Task: estimate the harmonic transition-state theory on r2SCAN+rVV10//rev-vdW-DF2 result for the Rh(100) surface reaction step Al(CH3)3Cl(s) + Rh(CO)2(s) → Al(CH3)2Cl(s) + Rh(CH3)(CO)2(s), with (s) denoting an adsorbed surface species (remark: the same calculation in rev-vdW-DF2 missed its lab check on barriers; the path may rise further; only an estimate, as no saddle converged; further bonds break past the saddle).
Answer: log10 of the backward rate constant in site⁻¹ s⁻¹ at 300 °C and unit coverages -1.8

Task: estimate the harmonic transition-state theory on optB88-vdW//rev-vdW-DF2 result for the reaction Si3H8* → SiH3SiHSiH3* + H* on Ni/Si-terminated NiSi(111) precovered with 8.6 CO per nm² (1.16 nm² cell) (remark: the same calculation in rev-vdW-DF2 missed its lab check on clean surfaces' barriers; the surface itself rearranges; the layer rearranges into a higher form than its reference, and a lower one may exist; the barrier may be too high, as the path starts above the reactants' lowest state).
Answer: log10 of the backward rate constant in site⁻¹ s⁻¹ at 300 °C and unit coverages -0.3

Q: What does harmonic transition-state theory on optB88-vdW//rev-vdW-DF2 give for SiBrI3* → SiI3* + Br* on the Si/Ti-terminated C54-TiSi2(131) surface (lattice parameters a < b < c) (remark: the same calculation in rev-vdW-DF2 missed its lab check on barriers; it probably has a faster way to split; only an estimate, as no saddle converged; a reactant or product has no intact minimum)?
A: The log10 of the backward rate constant in site⁻¹ s⁻¹ at 300 °C and unit coverages is -0.4.

Q: What does harmonic transition-state theory on optB88-vdW//rev-vdW-DF2 give for the reaction CoCp2* → Co(cyclo[CCHCHCHCH])(Cp)* + H* on Al/Co-terminated CoAl(110) (remark: the same calculation in rev-vdW-DF2 missed its lab check on barriers; an adsorbate's ring lies on the surface, and has nearly left its metal)?
A: The log10 of the backward rate constant in site⁻¹ s⁻¹ at 300 °C and unit coverages is -3.4.

Q: What does harmonic transition-state theory on rev-vdW-DF2 give for the reaction H2* → 2 H* on Ru(10-15) precovered with 1.2 cymene per nm² (1.69 nm² cell, cymene: p-cymene) (remark: this method missed its lab check on clean surfaces' barriers)?
A: The log10 of the backward rate constant in site⁻¹ s⁻¹ at 300 °C and unit coverages is 4.0 and the log10 γ (reaction probability per gas-phase collision with the surface, no blocking by the layer, 300 °C) is 0.0.

Task: estimate the harmonic transition-state theory on RPBE//rev-vdW-DF2 result for the reaction ScCp3* + H* → ScCp2* + CpH* on Sc/Si-terminated ScSi(010) (axes c < a < b) (remark: the barrier may be far too high, as the path may not begin at the reactant's lowest pose; only an estimate, as no saddle converged).
Answer: log10 of the backward rate constant in site⁻¹ s⁻¹ at 300 °C and unit coverages 6.1

Task: estimate the harmonic transition-state theory on r2SCAN+rVV10//rev-vdW-DF2 result for the reaction SiH2I2* → SiHI2* + H* on Co/Si-terminated CoSi(100) precovered with 1.9 (Cp) per nm² (surface cell area 1.56 nm²) (remark: the same calculation in rev-vdW-DF2 missed its lab check on clean surfaces' barriers; the slab's lower magnetic state isn't used).
Answer: log10 of the backward rate constant in site⁻¹ s⁻¹ at 300 °C and unit coverages 7.9 and log10 γ (reaction probability per gas-phase collision with the surface, no blocking by the layer, 300 °C) 0.0

Task: estimate the harmonic transition-state theory on RPBE//rev-vdW-DF2 result for the reaction AlCpI* → AlI* + (Cp)* on Al-terminated NiAl(100) (remark: the barrier may be far too high, as the path may not begin at the reactant's lowest pose; further bonds break past the saddle).
Answer: log10 of the backward rate constant in site⁻¹ s⁻¹ at 300 °C and unit coverages -1.7